DFT results

compound & space group & system & theory & result \\
\hline
Gd2CuAuGe2 & Pmc21 & - & r2SCAN meta-GGA & volume 20.4 Å³ per atom \\
CoSeS & P2$_{1}$3 & transition: Curie & PBE linear response, Monte Carlo & Curie temperature by linear response 333 K \\
Cs$_{2}$NaInSb$_{2}$ & Ibam & - & GGA-PBE & formation energy -0.49 eV per atom \\
TaSe$_{2}$Cl$_{2}$ & C2/m & - & r2SCAN+rVV10 & density 5.86 g/cm³; energy above competing phases 57 meV/atom; cohesive energy 4.38 eV/atom \\